Calculated properties

We ran DFT (r2SCAN) on tetragonal Au2ZrSn (#123) and found that its mean atoms-in-molecules (AIM) charge on Au is -0.83 e, its mean atoms-in-molecules (AIM) charge on Zr is 1.61 e and its mean atoms-in-molecules (AIM) charge on Sn is 0.06 e.